[HSE] KTlCl2 (P4/mmm): calculated smallest direct band-gap energy E_g,dir = 4.59 eV